Computed values

r²SCAN run on La2Cu2O5 (space group P-1) finished: hole eff. mass (23° from a) = 2.0 m_e, hole mass mh at 8 degrees from [1−10] = 4.0 m_e, effective mass of holes at 3° to the ab-plane normal = 22 m_e